DFT results

Crystal  Symmetry  Functional  Result
Rh₂AuAl intermetallic  P4/mmm, #123  r²SCAN  plasma frequency 5.81 eV; rms Fermi velocity 5.29 ×10⁵ m/s; resistivity times mean free path 8.18 ×10⁻¹⁶ Ω m²; lowest plasma frequency 4.20 eV; highest plasma frequency 6.47 eV; resistivity times mean free path along best axis 6.63 ×10⁻¹⁶ Ω m²
cesium potassium indium chloride (Cs₂KInCl₅)  Cmc2₁, #36  r2SCAN+rVV10  plasma frequency 1.84 eV; rms Fermi velocity 7.64 ×10⁵ m/s; resistivity times mean free path 111 ×10⁻¹⁶ Ω m²; lowest plasma frequency 0.06 eV; highest plasma frequency 3.14 eV; resistivity times mean free path along best axis 38.1 ×10⁻¹⁶ Ω m²
La₃Ag₅ intermetallic  Fdd2, #43  r²SCAN  plasma frequency 2.06 eV; rms Fermi velocity 2.33 ×10⁵ m/s; resistivity times mean free path 29.5 ×10⁻¹⁶ Ω m²; lowest plasma frequency 1.93 eV; highest plasma frequency 2.15 eV; resistivity times mean free path along best axis 27.8 ×10⁻¹⁶ Ω m²
Ba₂La₂Cu₂Fe₂O₁₁  P4mm, #99  r2SCAN+U  plasma frequency 1.65 eV; rms Fermi velocity 4.38 ×10⁵ m/s; resistivity times mean free path 91.7 ×10⁻¹⁶ Ω m²; lowest plasma frequency 0.34 eV; highest plasma frequency 2.01 eV; resistivity times mean free path along best axis 63.8 ×10⁻¹⁶ Ω m²
ScZn₄Ga₂ intermetallic  Cmmm, #65  r²SCAN  plasma frequency 5.84 eV; rms Fermi velocity 8.49 ×10⁵ m/s; resistivity times mean free path 12.9 ×10⁻¹⁶ Ω m²; lowest plasma frequency 5.73 eV; highest plasma frequency 6.01 eV; resistivity times mean free path along best axis 12.0 ×10⁻¹⁶ Ω m²
PdPtZnGa intermetallic  F4̄3m, #216  r²SCAN  plasma frequency 7.91 eV; rms Fermi velocity 9.74 ×10⁵ m/s; resistivity times mean free path 7.88 ×10⁻¹⁶ Ω m²
SrCa₅Pd₆ intermetallic  Immm, #71  r²SCAN  plasma frequency 4.15 eV; rms Fermi velocity 6.48 ×10⁵ m/s; resistivity times mean free path 20.2 ×10⁻¹⁶ Ω m²; lowest plasma frequency 4.14 eV; highest plasma frequency 4.17 eV; resistivity times mean free path along best axis 19.2 ×10⁻¹⁶ Ω m²
cerium neodymium promethium nitride (Ce₃NdPm₂N₆)  C2/m, #12  r²SCAN  plasma frequency 2.32 eV; rms Fermi velocity 2.52 ×10⁵ m/s; resistivity times mean free path 27.2 ×10⁻¹⁶ Ω m²; lowest plasma frequency 1.88 eV; highest plasma frequency 2.54 eV; resistivity times mean free path along best axis 23.3 ×10⁻¹⁶ Ω m²
TaNb2Sb  P42/mmc  r²SCAN  plasma frequency 2.42 eV; rms Fermi velocity 3.65 ×10⁵ m/s; resistivity times mean free path 32.0 ×10⁻¹⁶ Ω m²; lowest plasma frequency 2.39 eV; highest plasma frequency 2.44 eV; resistivity times mean free path along best axis 31.4 ×10⁻¹⁶ Ω m²
barium silver germanide (BaAg₄Ge)  Cmcm, #63  r²SCAN  plasma frequency 2.77 eV; rms Fermi velocity 4.93 ×10⁵ m/s; resistivity times mean free path 33.6 ×10⁻¹⁶ Ω m²; lowest plasma frequency 2.37 eV; highest plasma frequency 2.98 eV; resistivity times mean free path along best axis 29.7 ×10⁻¹⁶ Ω m²
V₅Cr₆Al intermetallic  Immm, #71  r²SCAN  plasma frequency 3.34 eV; rms Fermi velocity 2.81 ×10⁵ m/s; resistivity times mean free path 13.6 ×10⁻¹⁶ Ω m²; lowest plasma frequency 2.85 eV; highest plasma frequency 3.97 eV; resistivity times mean free path along best axis 10.1 ×10⁻¹⁶ Ω m²
Er₆Ni₂Sn intermetallic  Immm, #71  r²SCAN  plasma frequency 1.63 eV; rms Fermi velocity 1.79 ×10⁵ m/s; resistivity times mean free path 36.1 ×10⁻¹⁶ Ω m²; lowest plasma frequency 1.53 eV; highest plasma frequency 1.68 eV; resistivity times mean free path along best axis 31.8 ×10⁻¹⁶ Ω m²
lanthanum magnesium rhodium oxide (La₂MgRhO₆)  P1̄, #2  r²SCAN  plasma frequency 0.87 eV; rms Fermi velocity 1.18 ×10⁵ m/s; resistivity times mean free path 80.5 ×10⁻¹⁶ Ω m²; lowest plasma frequency 0.70 eV; highest plasma frequency 1.07 eV; resistivity times mean free path along best axis 55.8 ×10⁻¹⁶ Ω m²
barium rhodium antimonide (BaRh₄Sb₁₂)  Im3̄, #204  r2SCAN+rVV10  plasma frequency 2.02 eV; rms Fermi velocity 2.91 ×10⁵ m/s; resistivity times mean free path 37.9 ×10⁻¹⁶ Ω m²
Ca₂In₅Bi intermetallic  Pbam, #55  r²SCAN  plasma frequency 5.27 eV; rms Fermi velocity 7.96 ×10⁵ m/s; resistivity times mean free path 15.2 ×10⁻¹⁶ Ω m²; lowest plasma frequency 5.23 eV; highest plasma frequency 5.35 eV; resistivity times mean free path along best axis 14.7 ×10⁻¹⁶ Ω m²
Sn  I4₁/amd, #141  r²SCAN  plasma frequency 9.11 eV; rms Fermi velocity 12.6 ×10⁵ m/s; resistivity times mean free path 8.20 ×10⁻¹⁶ Ω m²; lowest plasma frequency 8.91 eV; highest plasma frequency 9.21 eV; resistivity times mean free path along best axis 8.06 ×10⁻¹⁶ Ω m²
Ag3BS4  Pmn21  r²SCAN  plasma frequency 2.72 eV; rms Fermi velocity 2.78 ×10⁵ m/s; resistivity times mean free path 19.4 ×10⁻¹⁶ Ω m²; lowest plasma frequency 1.77 eV; highest plasma frequency 3.95 eV; resistivity times mean free path along best axis 9.59 ×10⁻¹⁶ Ω m²
scandium palladium telluride (Sc₆PdTe₂)  P6̄2m, #189  r²SCAN  plasma frequency 2.11 eV; rms Fermi velocity 1.96 ×10⁵ m/s; resistivity times mean free path 24.7 ×10⁻¹⁶ Ω m²; lowest plasma frequency 1.23 eV; highest plasma frequency 3.22 eV; resistivity times mean free path along best axis 11.6 ×10⁻¹⁶ Ω m²
TiNi₂Ga₅ intermetallic  I4/mmm, #139  r²SCAN  plasma frequency 3.62 eV; rms Fermi velocity 5.02 ×10⁵ m/s; resistivity times mean free path 20.2 ×10⁻¹⁶ Ω m²; lowest plasma frequency 2.55 eV; highest plasma frequency 4.05 eV; resistivity times mean free path along best axis 16.5 ×10⁻¹⁶ Ω m²
titanium tin hydride (Ti₃SnH)  Pm3̄m, #221  r²SCAN  plasma frequency 2.13 eV; rms Fermi velocity 1.65 ×10⁵ m/s; resistivity times mean free path 20.3 ×10⁻¹⁶ Ω m²
HfTiMnRu  F-43m  r²SCAN  plasma frequency 4.86 eV; rms Fermi velocity 4.50 ×10⁵ m/s; resistivity times mean free path 10.6 ×10⁻¹⁶ Ω m²; spin polarisation of current -25 %
TaV₂Pt intermetallic  P4₂/mmc, #131  r²SCAN  plasma frequency 2.49 eV; rms Fermi velocity 2.10 ×10⁵ m/s; resistivity times mean free path 18.2 ×10⁻¹⁶ Ω m²; lowest plasma frequency 2.43 eV; highest plasma frequency 2.61 eV; resistivity times mean free path along best axis 16.3 ×10⁻¹⁶ Ω m²
Au₇InAl₂ intermetallic  I4/mmm, #139  r²SCAN  plasma frequency 6.85 eV; rms Fermi velocity 11.8 ×10⁵ m/s; resistivity times mean free path 12.7 ×10⁻¹⁶ Ω m²; lowest plasma frequency 4.68 eV; highest plasma frequency 7.71 eV; resistivity times mean free path along best axis 10.2 ×10⁻¹⁶ Ω m²
Ti4Mo  I4/m  r²SCAN  plasma frequency 3.18 eV; rms Fermi velocity 2.17 ×10⁵ m/s; resistivity times mean free path 11.5 ×10⁻¹⁶ Ω m²; lowest plasma frequency 2.97 eV; highest plasma frequency 3.57 eV; resistivity times mean free path along best axis 9.02 ×10⁻¹⁶ Ω m²